DFT results

compound; symmetry; system; functional; remark; result
N–Hf pair (neutral atoms, isolated); -; lowest electronic state found, head-on collision, by centre-of-mass energy; scalar-relativistic CCSD(T); "not checked against measurements; lacks spin-orbit coupling, which matters here; less sure, as one determinant describes the pair poorly"; internuclear separation at closest approach for E = 100 eV 0.847 angstrom
NbAs; I41md; free-standing 1.77 nm thick (001) film, 12 atomic layers, unlike faces with the top one Nb-terminated, 300 K, current along the more conductive in-plane <100> axis, by projection on atomic spheres; r2SCAN; magnetic here, unlike the bulk, perhaps spuriously; "relative contribution of atomic layer 7 from the top (niobium) to the ballistic conductance 12.2 %; relative contribution of atomic layer 8 from the top (arsenic) to the ballistic conductance 1.5 %; relative contribution of atomic layer 9 from the top (niobium) to the ballistic conductance 9.5 %; relative contribution of atomic layer 10 from the top (arsenic) to the ballistic conductance 2.0 %; relative contribution of atomic layer 11 from the top (niobium) to the ballistic conductance 11.8 %; relative contribution of atomic layer 12 from the top (arsenic) to the ballistic conductance 11.0 %"
hydroxylated wurtzite ZnO(0001), with 5.6 bridging OH per nm²; -; reaction O-H* + HfCl4 → O-HfCl3* + HCl (first ligand exchange), 1.08 nm² cell; RPBE//r2SCAN+rVV10; "not checked against measurements; a more strongly bound state lies off this path; the polar slab has an unscreened field"; ΔE_ads before reaction (negative if bound) -2.12 eV
clean (110) facet of W; -; "Mo(CO)6 adsorbed on a full inhibitor layer of pyrrole (bound by pyrrole → C4H4N* + ½ H2; 4.7 per nm²), less one molecule per cell,, 1.48 nm² cell"; transition-state theory on r2SCAN+rVV10; "not checked against measurements; with estimated vibrations"; "Ea(molecular desorption, 250 °C) in the Arrhenius rate law 0.96 eV; log10(A_des / s⁻¹) for molecular desorption at 250 °C 19.5; log10 of the first-order rate constant for molecular desorption in s⁻¹ at 150 °C 8.1; log10 of the first-order rate constant for molecular desorption in s⁻¹ at 250 °C 10.3; log10 of the first-order rate constant for molecular desorption in s⁻¹ at 350 °C 11.7"
Pt substituting for one Al atom at a depth of 2.8 Å in Al-terminated RuAl(100); -; -; rev-vdW-DF2; -; "Pt height above the topmost atoms of the clean surface -2.79 angstrom; Pt offset from the lattice site 0.02 angstrom; minimum Pt–Ru interatomic distance 2.62 angstrom; minimum Pt–Al interatomic distance 2.82 angstrom; q_Bader(Pt) -0.66 e; largest shift in a host atom's position 0.05 angstrom"
reaction Ru(Me-amd)2(CO)2* → Ru(CH3NC(CH3)NCH2)(Me-amd)(CO)2* + H* on Ru(0001); -; Me-amd: N,N'-dimethylacetamidinate; RPBE//rev-vdW-DF2; this method puts whole depositions too far uphill; ΔrE for separately adsorbed species -1.03 eV
monoclinic HfO2(-111) hydroxylated to 2.3 bridged and 2.3 terminal OH groups/nm²; -; "surface Hf atom (bonded to 6 O, and to N of the adsorbate; 1.7 Å below the adsorbate-free surface's top heavy atom; one of 2 alike) beside the adsorbed product of the step O-H* + Hf(NEt2)4 → O-Hf(NEt2)3* + HNEt2, coverage 0.76 per nm²"; r2SCAN on r2SCAN+rVV10 geometries; the product may have lower forms; "Q_Bader of Hf (ground state) 2.65 e; Bader charge of Hf with the core hole (hole charge included) 2.76 e; max–min spread in initial-state Hf 4f7/2 chemical shifts among like atoms 0.11 eV"
Si3Ge (P-4m2) with Bi on 6.25% of the Ge sites (7.5×10²⁰ cm⁻³); -; ordered alloy, periodic array of neutral dopants, at the undoped r2SCAN lattice, no spin-orbit coupling; TASK on r2SCAN geometries; the same calculation in HSE06 missed its lab check; calculated doped-minus-undoped band gap difference using the host-like band edges -0.226 eV
reactant-side complex (gas-phase ligand exchange, SiCl(CH3)3 + BH3 → SiHCl(CH3)2 + BH2CH3); -; singlet; ωB97X-D3(BJ); -; "r(B–C) for the bond made in the reaction 3.54 angstrom; bond order (Mayer) of the B–C bond formed on going from reactants to products 0.00"
alpha-quartz silica; P3221, no. 154; boron–carbon complex (BSi–CO), charge -1, spin 1, about C1 symmetry, nucleus: O with 1 B at 1.47 Å and 1 Si at 1.58 Å, 2.48 Å from the atom with the most spin; PBEsol on HSE06 geometries; -; "¹⁷O hyperfine coupling (Axx + Ayy + Azz)/3 -13.0 MHz; anisotropic ¹⁷O hyperfine coupling constant b (A∥ = a + 2b) -4.24 MHz; electric quadrupole interaction constant eQV_zz/h of O-17 -5.66 MHz; ∫(ρ↑ − ρ↓) dV over the atom's Voronoi cell 0.059 electrons"
amorphous InGaZnO4; -; "In atom (bonded to 5 O; 2.06 Å from the defect) at an O vacancy (charge +2; the missing O was bonded to 1 In, 1 Ga and 1 Zn; nearest metals In at 2.1 Å, Ga at 2.3 Å, Zn at 2.4 Å, In at 3.0 Å and In at 3.4 Å)"; r2SCAN; "not checked against measurements; a learned potential made the glass; without the cell's charged background, about 0.2 eV higher per unit of positive charge; with the core hole its sign may differ"; "In 1s XPS binding energy shift (initial-state approximation) referenced to the mean of all In sites in the defect-free film 0.56 eV; defect-induced initial-state shift in the In 1s binding energy of the same atom 0.09 eV"
β-Si3N4(0001) terminated with 6.0 NH2 and 6.0 NH groups per nm²; -; reaction N-H* + InMe3 → N-InMe2* + CH4 (first ligand exchange), 1.50 nm² cell; HSE06-D3(BJ)//r2SCAN+rVV10; r2SCAN+rVV10 missed its lab check on barriers; "activation barrier relative to the adsorbed state 1.39 eV; ΔE‡ measured from the infinitely separated reactants 0.24 eV; reverse reaction barrier relative to the adsorbed product state 1.32 eV"
nickel; Fm-3m, no. 225; Au impurity on the (111) surface, unreconstructed, with the B step (close-packed, with a triangular microfacet), on the vicinal (332) surface with terraces 11.3 Å wide, one Au per 7.3 Å of step, with Au attached to the step as an adatom; PBEsol; converged only to about 0.04 eV; change in work function (Φ − Φ_clean) -0.02 eV
the aqueous cleavage of the Si-Si bond of SiH2(OH)-SiF3 (a cluster model of silicon) by water; -; 3 further explicit waters, in pure water, associative path; ωB97M-V/SMD//B3LYP-D4; this method missed its lab check; "electronic energy of the pre-reaction complex with respect to the separated reactants -38.8 kJ/mol; electronic energy of INT1 (adduct) relative to the isolated reactants -26.2 kJ/mol; Eel(TS2, H transfer) − Eel(separated reactants) -0.4 kJ/mol; electronic energy of the second intermediate (adduct) relative to the isolated reactants -0.4 kJ/mol; electronic energy of the third transition state relative to the separated reactants (Si-Si breaks) 2.5 kJ/mol; electronic energy of the third intermediate relative to the separated reactants (with the bond broken and a new group on the center) -31.8 kJ/mol"
the asymmetric 35.4° grain boundary (1 -4 1)/(-11 -4 5) (Σ27) in fluorite CoSi2; -; -; r2SCAN; "not checked against measurements; may depend on the cell's size"; grain boundary energy 1.47 J/m^2
an O vacancy with added 2 H near the interface of amorphous SiO2 on amorphous InGaZnO4 (model 2); -; 1.7 Å into the amorphous SiO2 from interface 1; r2SCAN; "one site in one model; shallow levels aren't counted; the passivant doesn't stay bonded at the defect; includes a wider rearrangement of the stack; its depth differs with its charge"; "stable charge state q at EF = EV (amorphous InGaZnO4) 4 e; q at EF = E_CBM of amorphous InGaZnO4 0.00 e"